Q: What does dielectric-dependent PBE0 give for a GaN channel with an a-La$_{0.8}$Si$_{0.2}$O$_{1.6}$ dielectric (remark: a learned potential made the glass)?
A: The theoretical E$_{g}$ of the dielectric is 5.83 eV.

Q: What does dielectric-dependent PBE0 give for a 4H-SiC channel with an a-Sm$_{0.7}$Zn$_{0.3}$O$_{1.35}$ dielectric (remark: a learned potential made the glass; 4f levels left out)?
A: The theoretical E$_{g}$ of the dielectric is 4.78 eV.